First-principles data

## InGa7Se7S [P3m1], neutral Se vacancy (site 4 of 7), 48-atom cell
HSE06@PBE results
calculated widest gap near the Fermi level: 0.853 eV
calculated gap between filled and empty levels: 0.853 eV

## CuBiSeO [No. 129]
HSE06 hybrid DFT results
calculated widest gap near the Fermi level: 1.105 eV
calculated gap between filled and empty levels: 1.105 eV
experimental value: band gap 0.82 eV (ZrSiCuAs type)

## SnSiO4 [P2]
HSE06@PBE results
calculated widest gap near the Fermi level: 4.489 eV
calculated gap between filled and empty levels: 4.489 eV

## ZnMg₅O₆ [No. 187], V_O[0] (site 4 of 4), supercell size: 36 atoms
HSE06@PBE results
calculated widest gap near the Fermi level: 3.346 eV
calculated gap between filled and empty levels: 3.346 eV